DFT results

Calculations on CrPt6Ga (space group #123) with r2SCAN yield an electronic density of states near the Fermi level (within about 0.2 eV) of 1.048 states/eV per atom, a spin polarization around the Fermi energy of 41.13 % and a highest spin moment of any atom of 3.251 μB.
With optB88-vdW, we obtain for Zn2GaPN4 (space group #82) a volume of 11.0 Å³/atom.
With HSE06, we obtain for orthorhombic CaZrO3 (at 12 GPa) a calculated lowest direct band-gap energy E_dir of 5.831 eV.
With PBE0, we obtain for MgZrF6 (space group #123) (+1.6% biaxial strain in the (001) plane) a calculated lowest direct band-gap energy E_dir of 3.053 eV, an E(ε) − E(0) of 6.411 meV/atom and an average in-plane stress (tensile positive) of 3.660 GPa.